Calculated properties

r²SCAN+rVV10 gives TaZrTe<sub>4</sub> (P-3m1) (-0.75% uniaxial strain parallel to [11-20]) a computed E<sub>gap</sub> of 0.00 eV. GGA-PBE gives GeHgTe<sub>2</sub> (R-3m) an average volume per atom of 27.9 Å^3/atom.